crystal  system  functional  work function [eV]
In1 Te4 Y5  film, in (001) orientation,, ~9 Å thick, indexed on the ordered crystal's axes  PBEsol  3.29